Calculated properties

| formula | space group | system | functional | remark | result |
|---|---|---|---|---|---|
| orthorhombic ordered In0.75Ga0.25P0.75As0.25 | No. 25 | +2.4% biaxial strain in the (001) plane | DFT-PBEsol | - | lattice constant a 4.203 Å; lattice constant b 8.437 Å; lattice constant c 5.657 Å; density 4.817 g/cm³; mean distance to the nearest neighbour 2.489 Å; shortest distance from In to its first shell of neighbours 2.548 Å |
| hexagonal ordered Zr2In0.5Al0.5N | No. 187 | - | PET-OMAD-S (machine-learned potential) | - | lowest optical phonon at the zone centre (negative if imaginary) 66.81 cm⁻¹ |
| LaC6 | P63/mmc | - | DFT-PBEsol | - | density 4.580 g/cm³; mean distance to the nearest neighbour 1.628 Å; lattice constant a 4.319 Å; lattice constant c 9.470 Å; mean distance from the La site to its 12 nearest neighbours 2.771 Å |
| BaTi2HfO6 | R32 | at 6 GPa | DFT-PBEsol | - | lattice constant a 5.538 Å; lattice constant c 13.03 Å; density 7.306 g/cm³; mean distance to the nearest neighbour 2.013 Å |
| cubic KLaO6Zr2 | No. 225 | - | SevenNet-l3i5 (machine-learned potential) | - | volume 15 Å³/atom |
| Ba2LiOsO6 | Fm-3m | - | DFT-PBEsol | doubtful: the smearing may have much effect on the result | largest spin moment on one atom 0.000 μB |
| orthorhombic FeGe2Ni | No. 26 | -2.25% biaxial strain in the (001) plane | DFT-PBE | - | calculated band gap 0.0 eV |
| Na3NbO8 | I-42m | - | SevenNet-l3i5 (machine-learned potential) | - | volume 14 Å³/atom |